Calculated properties

NH₂NH adsorbed on the Ir(111) surface with 1.2 preadsorbed EtCp ligands per nm², lateral cell area: 1.61 nm² by rev-vdW-DF2 (remark: this method missed its lab check on clean surfaces) => ΔE_form (ref. NH₃(g) and H₂(g)) 0.73 eV
adsorbate-free Ru(0001), C atom (bonded to 3 H and Al) of intact adsorbed AlMeCl2, surface coverage 0.99 nm⁻² by r2SCAN+rVV10 (remark: at best metastable, as a reacted form is lower) => length of the C–H bond 1.09 Å, length of the C–Al bond 1.95 Å, vertical distance above the highest heavy atom of the adsorbate-free surface 3.8 Å
sinoite (disilicon dinitride oxide), complex of silicon-site phosphorus and silicon-site phosphorus (PSi–PSi), charge -1, spin 1/2, about C1 symmetry, nucleus: Si with 1 O at 1.63 Å and 3 N at 1.71 to 1.74 Å, 2.98 Å from the atom with the most spin by HSE06 (remark: this charge is never the stable one; the isotropic part lacks core polarization) => ²⁹Si principal hyperfine coupling constant (smallest in magnitude) -52.3 MHz, ²⁹Si hyperfine parameter A_2 (principal values ordered by magnitude) -52.7 MHz, silicon-29 hyperfine interaction along the principal axis of strongest coupling -60.5 MHz
α-cristobalite SiO₂(101) with a single-silanol surface concentration of 4.9 × 10¹⁴ cm⁻², reaction Y-O-H* + InMe3 → Y-O-InMe2* + CH4 (next cycle's ligand exchange; following O-H* + YCp3 → O-Y(C5H5)2* + CpH and then O-Y(C5H5)2* + H2O → O-Y(C5H5)(OH)* + CpH and then O-Y(C5H5)(OH)* + H2O → O-Y(OH)2* + CpH; the grafted Y is bonded to three O and one OH of the surface), lateral cell size 1.63 nm² by transition-state theory on HSE06-D3(BJ)//r2SCAN+rVV10 with a ωB97M-V cluster correction (remark: r2SCAN+rVV10 missed its lab check on barriers; a surface group had already gained or lost an atom, unlike in the equation; the reference surface relaxed to a lower form; the starting fragment isn't quite the equation's) => log10 k for the surface reaction of the adsorbed reactant (k in s⁻¹, 400 °C) 2.9
ZrO₂:Na (Pca2₁, 6.25% cation-site substitution, 4.69% of O sites vacant for charge balance), zero pressure, one Zr₃₀Na₂O₆₁ SQS by HSE06 (remark: not checked against measurements) => mean optical dielectric constant 4.48
the reaction Ti(CH3)Cl3* → TiCl3* + CH3* on Al-terminated γ-TiAl(110) precovered with 17.5 Al per nm², 1.37 nm² cell by rev-vdW-DF2 (remark: this method missed its lab check on clean surfaces' barriers; the path may rise further; only an estimate, as no saddle converged) => E_a from the adsorbed reactant 0.08 eV, apparent activation energy relative to the gas-phase reactant -0.38 eV
diamond-cubic germanium [Fd3̄m, #227], complex of substitutional indium and a single vacancy (InGe–VGe), most favourable atomic arrangement for each defect charge by DD-r2SCAN => lowest principal value of the defect elastic dipole, q = -2, Fermi energy at the valence-band maximum (expansion positive) -18.6 eV, second-largest principal value of the elastic dipole tensor P_ij at q = -2 with the Fermi level at the valence band edge (positive sign for expansion) -3.1 eV, largest eigenvalue of the defect force-dipole tensor at charge -2, with the Fermi level at the valence band edge (positive when the defect expands the lattice) 2.2 eV
amorphous In-Zn oxide (In:Zn = 2:1), O atom (bonded to 3 In and 1 Zn; 3.96 Å from the defect) at interstitial H (charge -1; as a hydroxyl; nearest metals Zn at 2.2 Å, In at 2.3 Å, In at 2.4 Å, In at 2.6 Å and Zn at 2.7 Å) by LAK on r2SCAN geometries (remark: such values missed their lab check; a learned potential made the glass; it may ionize in a larger cell; metals trap two of the electrons, and in HSE06 such forms are almost never as stable as charge +1; includes a lasting rearrangement of the glass) => ¹⁷O quadrupole coupling constant (C_Q) 3.04 MHz
a Ga vacancy near the interface of pseudomorphic Al0.25Ga0.75N on GaN(0001), 6.2 Å into the GaN from interface 1, the Ga face, (0001), of GaN against Al0.25Ga0.75N, at a site bonded to 4 N by HISS (remark: one site in one model; shallow levels aren't counted; the defect moves or rebonds away from this site; a broken-symmetry spin state) => equilibrium trap charge state with the Fermi level at E_v of GaN 4 e, most stable defect charge when the Fermi energy is at the bottom of the GaN conduction band -3 e
monoclinic hafnium oxide [P2₁/c, #14], complex of hafnium-site tin and hafnium-site tungsten (SnHf–WHf), net charge +2 e by r2SCAN (remark: such values missed their lab check) => O 1s BE(defective) − BE(pristine), initial state only, single atom, higher-valued of 2 kinds of site at 3.0 Å from the defect centre 1.29 eV, initial-state shift in O 1s core-electron binding energy (ΔCEBE) from its perfect-crystal value, for a single atom 3.1 Å from the defect center 0.79 eV, initial-state shift in O 1s core-electron binding energy (ΔCEBE) from its perfect-crystal value, for a single atom 3.2 Å from the defect center 0.43 eV, initial-state shift in O 1s core-electron binding energy (ΔCEBE) from its perfect-crystal value, for a single atom 3.7 Å from the defect center 1.19 eV, initial-state shift in O 1s core-electron binding energy (ΔCEBE) from its perfect-crystal value, for a single atom 3.8 Å from the defect center 0.46 eV
a-InGaZnO₄, O atom (neighbours Ga at 1.83 Å (which has 4 O), Zn at 1.93 Å (4 O), Zn at 1.98 Å (5 O); 3.64 Å from the defect) at an O vacancy with one H 4.0 Å away (charge -1; as H on metal; the missing O was bonded to 1 In, 1 Ga and 1 Zn; the metals nearest to the vacant site are Ga at 1.4 Å, In at 1.7 Å, Zn at 2.2 Å, Zn at 3.3 Å and In at 3.5 Å) by LAK ΔSCF on r2SCAN geometries (remark: not checked against measurements; a learned potential made the glass; metals trap two of the electrons, and in HSE06 such forms are almost never as stable as charge +1; without the cell's charged background, about 0.2 eV higher per unit of positive charge) => O 1s core-level shift (CLS) from the mean O binding energy in the pristine film -0.23 eV
IrAl (CsCl prototype), Σ3 (112)[11̄0] symmetric tilt grain boundary, Sn on Al site, Al-site substitution at the site of greatest compression, GB area per solute 0.88 nm² by r2SCAN (remark: not checked against measurements) => impurity segregation energy with respect to a substitutional lattice site in bulk IrAl (negative if bound) -0.41 eV
a-InGaZnO (In:Ga:Zn = 2:3:1), O atom (bonded to 1 In and 2 Ga; 3.49 Å from the defect) at an O vacancy (charge 0; the missing O was bonded to 1 In and 2 Ga; nearest metals In at 1.6 Å, Ga at 1.8 Å, Ga at 2.1 Å, In at 2.9 Å and In at 3.6 Å) by r2SCAN (remark: not checked against measurements; a learned potential made the glass; with the core hole its sign may differ) => initial-state O 1s binding energy relative to the average for oxygen in the defect-free film 0.00 eV, initial-state ΔBE(O 1s) vs. the same atom without the defect -0.07 eV
In-Ga-O in the amorphous phase (In:Ga at. ratio 3:1), O atom (bonded to 3 In and 1 Ga; 3.44 Å from the defect) at interstitial H (charge -1; as a hydroxyl; nearest metals Ga at 2.7 Å, Ga at 2.7 Å, In at 2.8 Å, In at 2.8 Å and Ga at 3.2 Å) by r2SCAN (remark: not checked against measurements; a learned potential made the glass; metals trap two of the electrons, and in HSE06 such forms are almost never as stable as charge +1; includes a lasting rearrangement of the glass; without the cell's charged background, about 0.2 eV higher per unit of positive charge; with the core hole its sign may differ) => initial-state O 1s binding energy relative to the average for oxygen in the defect-free film -0.52 eV, initial-state ΔBE(O 1s) vs. the same atom without the defect -0.52 eV
AuAl2 [Fm-3m], Ca migration by the vacancy mechanism, on Al's site, paired with a vacancy of Al by r2SCAN => Bader charge on Ca in the most stable configuration 1.39 e, μ(Ca) in the lowest-energy state 0 Bohr magnetons, relaxation volume Ω_rel of the lowest-energy state 10.6 Å³, nearest calcium-gold separation in the lowest-energy state 2.70 Å, nearest calcium-aluminum separation in the lowest-energy state 3.21 Å
lone Bi adatom on the H-terminated diamond(111) surface, one H per top-layer C atom by transition-state theory on PBEsol (remark: the same calculation in r2SCAN+rVV10 missed its lab check on barriers; a barrier under about 0.01 eV isn't resolved; the prefactor is assumed, and may be tenfold off; only a scale, as the barrier is under 3 kT) => hop frequency per pathway in the easiest direction at 25 °C 6e+12 s⁻¹, hop frequency per pathway in the easiest direction at 100 °C 7.5e+12 s⁻¹, hop frequency per pathway in the easiest direction at 250 °C 1.1e+13 s⁻¹, hop frequency per pathway in the easiest direction at 400 °C 1.4e+13 s⁻¹
a single Mg adatom on Re(0001) by transition-state theory on RPBE with r2SCAN+rVV10's prefactor (remark: the same calculation in r2SCAN+rVV10 missed its lab check on barriers) => hop frequency per pathway in the easiest direction at 25 °C 6.9e+10 s⁻¹
atomic H adsorbed on Si-terminated C54-TiSi2(111) precovered with 1.7 C6H6 per nm², lateral cell area: 1.82 nm² by rev-vdW-DF2 => sum of net atomic Bader charges over the adsorbate -0.60 e, work function change upon adsorption, ΔΦ 0.00 eV, highest harmonic vibrational frequency of the adsorbate 1375 cm^-1
B1 magnesium oxide, complex of oxygen-site fluorine and hydrogen in an interstitial position (F_{O}–Hᵢ), charge +1, spin 1/2, about C3v symmetry, nucleus: Mg with 6 O at 2.08 to 2.12 Å, 3.59 Å from the atom with the most spin, mean of 6 alike by r2SCAN on HSE06 geometries (remark: this charge is never the stable one) => ²⁵Mg quadrupolar coupling constant C_Q 0.64 MHz, integrated spin magnetization in the atom's Voronoi volume 0.003 electrons
F-43m phase of SiGe with Be-for-Si substitution at 6.25% of the Si positions (doping level 1.5×10²¹ cm⁻³), neutral dopants arranged periodically in an ordered alloy, fixed undoped r2SCAN cell, without spin-orbit interaction by HSE06 on r2SCAN geometries (remark: this method missed its lab check) => optical effective mass of the undoped host at the same hole concentration in the rigid-band approximation 0.388 m_0, unscreened plasma frequency ħω_p (rigid-band model of the undoped host, same hole density) 3.23 eV
(CH₃)₃CNH₂* → CH₃C(CH₂)(CH₃)NH₂* + H* reaction on toluene-precovered (1.1 toluene/nm²) Mo(110), lateral cell area: 1.75 nm² by rev-vdW-DF2 (remark: this method missed its lab check on clean surfaces' barriers; the clean surface's cell may differ in width) => E_TS(covered) − E_TS(clean), both relative to the gas phase 0.18 eV
Si₂H₆ adsorbed on CH₃-terminated Si(111), with one CH₃ on each top Si atom, non-dissociative adsorption, θ = 0.87 nm⁻² by r2SCAN+rVV10 (remark: some Bader basins are ill defined) => adsorbate charge state from Bader charge analysis (net charge, electron gain negative) 0.00 e
nitrogen vacancy near the HfO₂/GaN(0001) interface, in GaN, 4.1 Å from interface 1 (GaN (0001), Ga face, against HfO₂), 4 Ga neighbours by r2SCAN (remark: one site in one model; the same calculation in HSE06 missed its lab check) => defect transition level (+3/+1) above E_V of GaN 0.02 eV
H interstitial in 1:1:1 (In:Sn:Zn) amorphous In-Sn-Zn oxide, N = 150 atoms, sample 1 by r2SCAN + transition-state theory (remark: a learned potential made the glass; the activation energy is too high, to judge by measurements on In-Ga-Zn oxides) => Arrhenius E_a of defect diffusivity D, charge +1, 100–400 °C 1.38 eV, log₁₀(D₀ / cm² s⁻¹) for charge state +1, 100–400 °C -2.3